Calculated properties

Formula & Space group & Method & Result \\
\hline
Ag$_{15}$AuB$_{16}$O$_{32}$ & P1, no. 1 & r²SCANh & mean atomic volume 14.5 Å³/atom \\
DyMgB5O10 & P2_1/c & r2SCAN & elongation of the equilibrium morphology 1.13; flatness of the Wulff construction 1.27; area fraction of the dominant facet family in the Wulff shape 25 %; mean surface energy of the equilibrium morphology 1.12 J/m2; formation energy of a 5 nm nanoparticle -2.834 eV/atom; degree of sphericity of the equilibrium crystal habit 0.92 \\